Computed values

| Compound | Symmetry | Functional | Formation enthalpy [eV/atom] |
|---|---|---|---|
| Sc4Ag4AlIn3 | No. 44 | r2SCAN+SOC | -0.40 |